Computed values

compound	space group	theory	result
PdTiHf	I4mm	DFT-r2SCAN	imaginary part of the interband dielectric function at 3 eV 13; imaginary part of the interband dielectric function at 5 eV 10
Zr4PtZn	I422	DFT-r2SCAN	imaginary part of the interband dielectric function at 0.5 eV 142; imaginary part of the interband dielectric function at 0.75 eV 69; imaginary part of the interband dielectric function at 1 eV 60; imaginary part of the interband dielectric function at 1.25 eV 38; imaginary part of the interband dielectric function at 1.5 eV 28; imaginary part of the interband dielectric function at 2 eV 18
NiCo₂Si₂	Pmma	DFT-r2SCAN	imaginary part of the interband dielectric function at 0.5 eV 35; imaginary part of the interband dielectric function at 0.75 eV 33; imaginary part of the interband dielectric function at 1 eV 30; imaginary part of the interband dielectric function at 1.25 eV 27; imaginary part of the interband dielectric function at 1.5 eV 26; imaginary part of the interband dielectric function at 2 eV 16
Mg4Pd2PtAg	R-3m	DFT-r2SCAN	imaginary part of the interband dielectric function at 0.5 eV 117; imaginary part of the interband dielectric function at 0.75 eV 36; imaginary part of the interband dielectric function at 1 eV 15; imaginary part of the interband dielectric function at 1.25 eV 8.2; imaginary part of the interband dielectric function at 1.5 eV 5.5; imaginary part of the interband dielectric function at 2 eV 6.1
Al₁₅Cu₂Pt₃La₅	I4mm	DFT-r2SCAN	imaginary part of the interband dielectric function at 0.5 eV 63; imaginary part of the interband dielectric function at 0.75 eV 48; imaginary part of the interband dielectric function at 1 eV 30; imaginary part of the interband dielectric function at 1.25 eV 27; imaginary part of the interband dielectric function at 1.5 eV 28; imaginary part of the interband dielectric function at 2 eV 21
Cu₉Ni₃Y	C2/m	DFT-r2SCAN	imaginary part of the interband dielectric function at 0.5 eV 104; imaginary part of the interband dielectric function at 0.75 eV 61; imaginary part of the interband dielectric function at 1 eV 37; imaginary part of the interband dielectric function at 1.25 eV 28; imaginary part of the interband dielectric function at 1.5 eV 25; imaginary part of the interband dielectric function at 2 eV 19
AuRuNb	Cmcm	DFT-r2SCAN	imaginary part of the interband dielectric function at 3 eV 27; imaginary part of the interband dielectric function at 5 eV 13
ZnNi₄Y₂P₃	P4̄m2	DFT-r2SCAN	imaginary part of the interband dielectric function at 0.5 eV 72; imaginary part of the interband dielectric function at 0.75 eV 30; imaginary part of the interband dielectric function at 1 eV 23; imaginary part of the interband dielectric function at 1.25 eV 16; imaginary part of the interband dielectric function at 1.5 eV 14; imaginary part of the interband dielectric function at 2 eV 12
ZnRuGe₄	I4/mcm	DFT-r2SCAN	imaginary part of the interband dielectric function at 0.5 eV 14; imaginary part of the interband dielectric function at 0.75 eV 17; imaginary part of the interband dielectric function at 1 eV 17; imaginary part of the interband dielectric function at 1.25 eV 22; imaginary part of the interband dielectric function at 1.5 eV 34; imaginary part of the interband dielectric function at 2 eV 29
GdFr₂F₆	P6̄2m	DFT-r2SCAN	imaginary part of the interband dielectric function at 0.5 eV 7.0; imaginary part of the interband dielectric function at 0.75 eV 3.3; imaginary part of the interband dielectric function at 1 eV 1.4; imaginary part of the interband dielectric function at 1.25 eV 0.99; imaginary part of the interband dielectric function at 1.5 eV 0.17; imaginary part of the interband dielectric function at 2 eV 0.10
IrCa₃C₄	C2/m	DFT-r2SCAN	imaginary part of the interband dielectric function at 3 eV 12; imaginary part of the interband dielectric function at 5 eV 3.6
EuMnBi2	I4/mmm	r²SCAN+rVV10	imaginary part of the interband dielectric function at 0.5 eV 75; imaginary part of the interband dielectric function at 0.75 eV 26; imaginary part of the interband dielectric function at 1 eV 16; imaginary part of the interband dielectric function at 1.25 eV 13; imaginary part of the interband dielectric function at 1.5 eV 12; imaginary part of the interband dielectric function at 2 eV 11
IrNi₄Sc	F4̄3m	DFT-r2SCAN	imaginary part of the interband dielectric function at 3 eV 14; imaginary part of the interband dielectric function at 5 eV 6.8
SnAg₂Mg₃	P4/mmm	DFT-r2SCAN	imaginary part of the interband dielectric function at 0.5 eV 75; imaginary part of the interband dielectric function at 0.75 eV 78; imaginary part of the interband dielectric function at 1 eV 44; imaginary part of the interband dielectric function at 1.25 eV 39; imaginary part of the interband dielectric function at 1.5 eV 23; imaginary part of the interband dielectric function at 2 eV 12
MnYB	P4/nmm	r²SCAN+rVV10	imaginary part of the interband dielectric function at 3 eV 11; imaginary part of the interband dielectric function at 5 eV 6.8
Sn₄MgTe₅	R3̄m	r²SCAN+rVV10	imaginary part of the interband dielectric function at 3 eV 20; imaginary part of the interband dielectric function at 5 eV 3.2
WNiSi	Pnma	DFT-r2SCAN	imaginary part of the interband dielectric function at 3 eV 14; imaginary part of the interband dielectric function at 5 eV 13
Y₅BTe₄	I4	r²SCAN+rVV10	imaginary part of the interband dielectric function at 3 eV 6.4; imaginary part of the interband dielectric function at 5 eV 7.9
Sc2CuAl3	P63/mmc	DFT-r2SCAN	imaginary part of the interband dielectric function at 0.5 eV 92; imaginary part of the interband dielectric function at 0.75 eV 49; imaginary part of the interband dielectric function at 1 eV 21; imaginary part of the interband dielectric function at 1.25 eV 18; imaginary part of the interband dielectric function at 1.5 eV 26; imaginary part of the interband dielectric function at 2 eV 19
Ag₂PdBa	Cmcm	DFT-r2SCAN	imaginary part of the interband dielectric function at 0.5 eV 33; imaginary part of the interband dielectric function at 0.75 eV 36; imaginary part of the interband dielectric function at 1 eV 31; imaginary part of the interband dielectric function at 1.25 eV 18; imaginary part of the interband dielectric function at 1.5 eV 13; imaginary part of the interband dielectric function at 2 eV 9.5
PdNiGe	P4/nmm	DFT-r2SCAN	imaginary part of the interband dielectric function at 0.5 eV 43; imaginary part of the interband dielectric function at 0.75 eV 41; imaginary part of the interband dielectric function at 1 eV 31; imaginary part of the interband dielectric function at 1.25 eV 32; imaginary part of the interband dielectric function at 1.5 eV 34; imaginary part of the interband dielectric function at 2 eV 18
PdRu	P4/nmm	DFT-r2SCAN	imaginary part of the interband dielectric function at 0.5 eV 136; imaginary part of the interband dielectric function at 0.75 eV 80; imaginary part of the interband dielectric function at 1 eV 85; imaginary part of the interband dielectric function at 1.25 eV 69; imaginary part of the interband dielectric function at 1.5 eV 55; imaginary part of the interband dielectric function at 2 eV 37
Ga₅AuSc₃	P6̄2m	DFT-r2SCAN	imaginary part of the interband dielectric function at 3 eV 20; imaginary part of the interband dielectric function at 5 eV 9.5
Ga₄Cu₂Ti₃	C2/m	DFT-r2SCAN	imaginary part of the interband dielectric function at 0.5 eV 37; imaginary part of the interband dielectric function at 0.75 eV 32; imaginary part of the interband dielectric function at 1 eV 35; imaginary part of the interband dielectric function at 1.25 eV 28; imaginary part of the interband dielectric function at 1.5 eV 23; imaginary part of the interband dielectric function at 2 eV 15
Cu₂Pd₅La₂	P4/mmm	DFT-r2SCAN	imaginary part of the interband dielectric function at 3 eV 15; imaginary part of the interband dielectric function at 5 eV 8.8
InPd₂Ba	R3̄m	DFT-r2SCAN	imaginary part of the interband dielectric function at 0.5 eV 56; imaginary part of the interband dielectric function at 0.75 eV 37; imaginary part of the interband dielectric function at 1 eV 14; imaginary part of the interband dielectric function at 1.25 eV 7.8; imaginary part of the interband dielectric function at 1.5 eV 5.4; imaginary part of the interband dielectric function at 2 eV 7.1
Ca3Pd4In2	C2/m	DFT-r2SCAN	imaginary part of the interband dielectric function at 3 eV 5.9; imaginary part of the interband dielectric function at 5 eV 4.6
Zn₃Au₆Ag₂	C2/m	DFT-r2SCAN	imaginary part of the interband dielectric function at 3 eV 6.5; imaginary part of the interband dielectric function at 5 eV 4.2
Ga₂RhSr₂	C2/m	DFT-r2SCAN	imaginary part of the interband dielectric function at 0.5 eV 62; imaginary part of the interband dielectric function at 0.75 eV 41; imaginary part of the interband dielectric function at 1 eV 29; imaginary part of the interband dielectric function at 1.25 eV 21; imaginary part of the interband dielectric function at 1.5 eV 20; imaginary part of the interband dielectric function at 2 eV 13
MnPd4PtAs	P4/mmm	DFT-r2SCAN	imaginary part of the interband dielectric function at 0.5 eV 26; imaginary part of the interband dielectric function at 0.75 eV 27; imaginary part of the interband dielectric function at 1 eV 35; imaginary part of the interband dielectric function at 1.25 eV 35; imaginary part of the interband dielectric function at 1.5 eV 32; imaginary part of the interband dielectric function at 2 eV 25
In₃Zn₃Ti₂	Pmmm	DFT-r2SCAN	imaginary part of the interband dielectric function at 3 eV 15; imaginary part of the interband dielectric function at 5 eV 14
HfZr5N3	Cmmm	DFT-r2SCAN	imaginary part of the interband dielectric function at 0.5 eV 22; imaginary part of the interband dielectric function at 0.75 eV 26; imaginary part of the interband dielectric function at 1 eV 25; imaginary part of the interband dielectric function at 1.25 eV 21; imaginary part of the interband dielectric function at 1.5 eV 16; imaginary part of the interband dielectric function at 2 eV 14